Computed values

| crystal | symmetry | measured | functional | result |
|---|---|---|---|---|
| ThZr5C4N2 | P21/m | - | r²SCAN | surface energy weighted by Wulff facet area fractions 1.03 J/m^2; proportion of the equilibrium particle surface occupied by the dominant facet type 53 %; equilibrium morphology flatness 2.25; elongation of the Wulff polyhedron 1.01; sphericity of the Wulff shape 0.75; ΔEf (5 nm particle) -1.118 eV per atom |
| Lu₂NiSn₆ | Cmmm, No. 65 | - | r²SCAN | shear modulus G 43 GPa; elastic modulus (E) 107 GPa |
| cinnabar-type mercuric selenide | - | HgSe (sphalerite, F-43m): formation enthalpy = -58.6 kJ/mol | r2SCAN+rVV10 | heat of formation -0.3 eV per atom |
| Hf2ZrTi2Os5Ir5Al5 | C2 | - | r²SCAN | heat of formation -0.9 eV per atom |